First-principles data

Compound	Space group	Theory	Remark	top zone-centre optical mode [1/cm]
α-Ti	P63/mmc	PET-MAD-S 1.6 (machine-learned potential)	without LO-TO splitting	191